Computed values

* Sc3Ga2N5 (I4/mmm), -2.4% biaxial strain in the (001) plane: DFT (PBE) (remark: doubtful) strain energy per atom 15.19 meV atom⁻¹
* tetragonal Al1 Ga6 In1 N8 (P-42m), biaxially strained by +2.4% in the (001) plane: DFT (PBEsol) strain energy per atom 9.366 meV atom⁻¹, average of the two in-plane principal stresses (tension taken as positive) 5.155 GPa